DFT (r2SCAN) gives the 10 non-hydroxyl O atoms (those within 4 Å of the defect) at interstitial H (charge -1; as a hydroxyl; nearest metals Ga at 2.6 Å, Zn at 2.6 Å, Ga at 2.7 Å, Zn at 2.7 Å and In at 3.0 Å) in amorphous InGaZnO4 quenched at 270 K/ps (remark: not checked against measurements; a learned potential made the glass; it may ionize in a larger cell; metals trap two of the electrons, and in HSE06 such forms are almost never as stable as charge +1; includes a lasting rearrangement of the glass; without the cell's charged background, about 0.2 eV higher per unit of positive charge) a mean initial-state O 1s binding-energy shift (relative to the same atoms without the defect) of -0.13 eV.

PBEsol on HSE06 geometries gives the model's 3 O atoms bonded to two Hf and one Si in the amorphous SiO2 on the channel's lower face in a stack of HfO2 with an interfacial layer of SiO2 on Si0.75Ge0.25(001) strained to match silicon (remark: atoms' shifts narrowly missed their lab check; one small model of the interface; the alloy is an ordered stand-in; includes this model's interface dipole) a mean initial-state O 1s binding-energy shift (relative to the mean line inside the amorphous SiO2 on the channel's upper face) of 0.27 eV, a lowest initial-state O 1s binding-energy shift (relative to the mean line inside the amorphous SiO2 on the channel's upper face) of 0.11 eV and a highest initial-state O 1s binding-energy shift (relative to the mean line inside the amorphous SiO2 on the channel's upper face) of 0.45 eV.

DFT (r2SCAN) predicts that the 11 O atoms (those within 4 Å of the defect) at an O vacancy (charge +2; the missing O was bonded to 2 Ga and 1 Zn; nearest metals Zn at 2.1 Å, Ga at 2.3 Å, Ga at 2.8 Å, Zn at 3.1 Å and In at 3.1 Å) in non-crystalline In–Ga–Zn oxide with [In]:[Ga]:[Zn] = 2:1:2 (remark: not checked against measurements; a learned potential made the glass; without the cell's charged background, about 0.2 eV higher per unit of positive charge) has a mean initial-state O 1s binding-energy shift (relative to the same atoms without the defect) of -0.01 eV.

DFT (r2SCAN) predicts that the 11 O atoms (those within 4 Å of the defect) at an O vacancy (charge 0; the missing O was bonded to 1 In and 2 Ga; nearest metals In at 1.5 Å, Ga at 1.8 Å, Ga at 2.5 Å, Ga at 3.4 Å and Ga at 3.7 Å) in amorphous In-Ga-O with In:Ga = 1:5 (remark: not checked against measurements; a learned potential made the glass) has a mean initial-state O 1s binding-energy shift (relative to the same atoms without the defect) of -0.09 eV.

DFT (r2SCAN) gives the 14 O atoms (those within 4 Å of the defect) at an O vacancy (charge +2; the missing O was bonded to 2 In and 2 Zn; nearest metals In at 2.0 Å, Zn at 2.3 Å, Zn at 2.3 Å, In at 3.0 Å and Zn at 3.4 Å) in non-crystalline In–Ga–Zn oxide with [In]:[Ga]:[Zn] = 3:1:1 (remark: not checked against measurements; a learned potential made the glass; includes a lasting rearrangement of the glass; without the cell's charged background, about 0.2 eV higher per unit of positive charge) a mean initial-state O 1s binding-energy shift (relative to the same atoms without the defect) of 0.28 eV.

DFT (r2SCAN) gives the 17 O atoms (those within 4 Å of the defect) at an O vacancy holding two H (charge 0; as two H on metals; the missing O was bonded to 2 Ga and 1 Zn; nearest metals Ga at 1.7 Å, Zn at 1.9 Å, Ga at 2.9 Å, Zn at 3.4 Å and Zn at 3.6 Å) in amorphous Ga-Zn-O with Ga:Zn = 1:5 (remark: not checked against measurements; a learned potential made the glass; includes a lasting rearrangement of the glass) a mean initial-state O 1s binding-energy shift (relative to the same atoms without the defect) of -0.29 eV.

DFT (r2SCAN) gives the 12 O atoms (those within 4 Å of the defect) at an O vacancy holding one H (charge +1; as H on metal; the missing O was bonded to 4 In; nearest metals In at 2.0 Å, In at 2.3 Å, In at 2.4 Å, In at 2.4 Å and In at 3.4 Å) in amorphous In-Ga-Zn oxide (In:Ga:Zn = 3:1:2) (remark: not checked against measurements; a learned potential made the glass; the structure isn't a minimum in HSE06; includes a lasting rearrangement of the glass; without the cell's charged background, about 0.2 eV higher per unit of positive charge) a mean initial-state O 1s binding-energy shift (relative to the same atoms without the defect) of 0.09 eV.

DFT (r2SCAN) gives the 12 O atoms (those within 4 Å of the defect) at an O vacancy (charge +2; the missing O was bonded to 1 In and 3 Zn; nearest metals Zn at 2.3 Å, Zn at 2.3 Å, Zn at 2.5 Å, In at 2.5 Å and Zn at 3.0 Å) in amorphous In-Zn oxide (In:Zn = 1:1) (remark: not checked against measurements; a learned potential made the glass; without the cell's charged background, about 0.2 eV higher per unit of positive charge) a mean initial-state O 1s binding-energy shift (relative to the same atoms without the defect) of 0.42 eV.